DFT results

We ran DFT-r2SCAN on trigonal La4Be61Si6 (space group P3) and found that its ρ_calc is 2.91 g/cm^3, its decomposition energy ΔEd (compound minus competing phases) is 54 meV atom⁻¹, its E_coh is 3.95 eV/atom and its DOS(EF) is 0.12 per eV per atom.
We ran DFT-r2SCAN on trigonal Na2IrN (space group P3_112) and found that its ρ_calc is 5.98 g/cm^3, its decomposition energy ΔEd (compound minus competing phases) is 42 meV atom⁻¹ and its E_coh is 3.70 eV/atom.
Experiment gives Os2Si3 (Pbcn) a density of 11.15 g/cm³ (orthorhombic Ru2Ge3 type, X-ray density). We ran DFT-r2SCAN on Os2Si3 (space group Pbcn) and found that its ρ_calc is 11.01 g/cm^3 and its E_coh is 6.46 eV/atom.
When tetragonal Ga3CrO6 (space group P-4m2) is calculated with r2SCAN+U, the ρ_calc is 5.65 g/cm^3 and the decomposition energy ΔEd (compound minus competing phases) is 14 meV atom⁻¹.
When SnF3 (space group C2/c) is calculated with DFT-r2SCAN, the ρ_calc is 4.64 g/cm^3, the decomposition energy ΔEd (compound minus competing phases) is -16 meV atom⁻¹ and the E_coh is 4.08 eV/atom.
We ran DFT-r2SCAN on triclinic ordered Hf0.75Ti0.25O2 (space group P-1) and found that its ρ_calc is 8.82 g/cm^3, its decomposition energy ΔEd (compound minus competing phases) is 29 meV atom⁻¹ and its E_coh is 7.53 eV/atom.
We ran DFT-r2SCAN on tetragonal Zr3Sn (space group I4/mmm) and found that its ρ_calc is 7.21 g/cm^3, its E_coh is 5.45 eV/atom and its DOS(EF) is 0.84 per eV per atom.
We ran DFT-r2SCAN on trigonal NiZr4Te8 (space group P-3m1) and found that its ρ_calc is 6.58 g/cm^3, its decomposition energy ΔEd (compound minus competing phases) is 57 meV atom⁻¹, its E_coh is 4.44 eV/atom and its DOS(EF) is 0.39 per eV per atom.
When hexagonal La3MnGaSe7 (space group P6_3) is calculated with r2SCAN+rVV10, the ρ_calc is 5.92 g/cm^3, the decomposition energy ΔEd (compound minus competing phases) is -32 meV atom⁻¹ and the E_coh is 4.98 eV/atom.
When Cu2V2O7 (C2/c) is measured, the density is 3.869 g/cm³ (β (ziesite), calculated from X-ray cell). When ziesite (copper(II) pyrovanadate) is calculated with r2SCAN+U+rVV10, the ρ_calc is 3.92 g/cm^3 and the decomposition energy ΔEd (compound minus competing phases) is 14 meV atom⁻¹.
When hexagonal Hf5Sb3 (space group P6_3/mcm) is calculated with DFT-r2SCAN, the ρ_calc is 12.08 g/cm^3, the decomposition energy ΔEd (compound minus competing phases) is 64 meV atom⁻¹, the E_coh is 5.42 eV/atom and the DOS(EF) is 0.89 per eV per atom.
We ran DFT-r2SCAN on orthorhombic LiPr4AgO8 (space group Cmmm) and found that its ρ_calc is 6.69 g/cm^3 and its decomposition energy ΔEd (compound minus competing phases) is -17 meV atom⁻¹.
When orthorhombic NbPt2 (space group Immm) is calculated with r2SCAN+rVV10, the ρ_calc is 17.06 g/cm^3, the decomposition energy ΔEd (compound minus competing phases) is -46 meV atom⁻¹, the E_coh is 7.11 eV/atom and the DOS(EF) is 0.52 per eV per atom.
When tetragonal LaBeB5 (space group P4mm) is calculated with DFT-r2SCAN, the ρ_calc is 4.34 g/cm^3, the decomposition energy ΔEd (compound minus competing phases) is 120 meV atom⁻¹, the E_coh is 5.96 eV/atom and the DOS(EF) is 0.15 per eV per atom.
When tetragonal Nb11Pd (space group P4/mmm) is calculated with DFT-r2SCAN, the ρ_calc is 8.82 g/cm^3, the decomposition energy ΔEd (compound minus competing phases) is 25 meV atom⁻¹, the E_coh is 6.29 eV/atom and the DOS(EF) is 1.00 per eV per atom.
When orthorhombic Ca8O7(O2) (space group Immm) is calculated with r2SCAN+rVV10, the ρ_calc is 3.34 g/cm^3, the decomposition energy ΔEd (compound minus competing phases) is 71 meV atom⁻¹ and the E_coh is 5.57 eV/atom.